First-principles data

Calculations on Al substituting for Au in TiAu4 (I4/m) (4.17% Al) with PBEsol (remark: doubtful: the average over energy may be far from the value at the Fermi level itself, and can even change the other way) yield a density of states N(E) averaged over approximately E_F ± 0.4 eV of 0.733 states/eV per atom.